First-principles data

Calculations on an As<sub>Se</sub> center in Mo1 Re1 S3 Se1 (space group P3m1, #156) (1 out of 4) with r2SCAN+D3(BJ)-ATM+SOC (remark: doubtful: it includes the strain energy of another functional's geometry) yield an energy of substitution of -0.44 eV.
With SCAN, we obtain for Sn substituting for Al (site 3 of 4) in Al4Se3S (space group P3m1) (1 in 16) (remark: doubtful: it includes the strain energy of another functional's geometry) an energy of substitution of 1.99 eV.
Calculations on a Si<sub>N</sub> center (site 3 of 4) in ordered In<sub>0.75</sub>Al<sub>0.25</sub>N (space group Cm, #8) (1 out of 16) with MACE-MPA-0 (machine-learned potential) yield an energy of substitution of 2.83 eV.
Calculations on an O<sub>N</sub> center (site 2 of 2) in C1 N3 Ti8 (space group Cmmm, #65) (1 out of 6) with PBEsol yield an energy of substitution of -1.52 eV.
With revPBE, we obtain for a Ge<sub>Al</sub> center (next to 8 Al, 1 Nb and 3 Ta) in ordered Ta<sub>0.5</sub>Nb<sub>0.5</sub>Al<sub>3</sub> (space group C2/m, #12) (1 out of 18) (remark: doubtful: it includes the strain energy of another functional's geometry) an energy of substitution of 0.82 eV.
Calculations on a Bi<sub>Si</sub> center in chromium silicon tritelluride (space group R-3, #148) (1 out of 6) with r2SCAN (remark: doubtful: it includes the strain energy of another functional's geometry) yield an energy of substitution of 0.74 eV.
With LDA, we obtain for a Zr<sub>Ti</sub> center in tetragonal lead(II) titanate (space group P4mm, #99) (1 out of 6) (remark: doubtful: it includes the strain energy of another functional's geometry) an energy of substitution of -0.61 eV.
Calculations on a Se<sub>P</sub> center in molybdenum monophosphide (space group P3m1, #156) (1 out of 18) with PET-MAD-S 1.6 (machine-learned potential) yield an energy of substitution of 1.50 eV.
With SevenNet-0 (machine-learned potential), we obtain for vanadium substituting for Mo in ordered W<sub>0.5</sub>Mo<sub>0.5</sub>Se<sub>1.5</sub>Te<sub>0.5</sub> (space group P3m1, #156) (1 out of 4) (remark: doubtful: it includes the strain energy of another functional's geometry) an energy of substitution of 0.03 eV.
With r2SCAN+D3(BJ)-ATM, we obtain for a Sn<sub>Al</sub> center in Ag1 Al1 Cl6 Cs2 (space group Fm-3m, #225) (1 out of 4) (remark: doubtful: it includes the strain energy of another functional's geometry) an energy of substitution of 2.70 eV.
Calculations on an In<sub>Si</sub> center in Cd1 Na2 O4 Si1 (space group C222<sub>1</sub>, #20) (1 out of 4) with PBEsol yield an energy of substitution of 7.53 eV.
Calculations on a Sb<sub>Mo</sub> center (site 1 of 3) in ordered W<sub>0.25</sub>Mo<sub>0.75</sub>S<sub>1.25</sub>Se<sub>0.75</sub> (space group Cm, #8) (1 out of 6) with PBE+D3(BJ) yield an energy of substitution of 5.23 eV.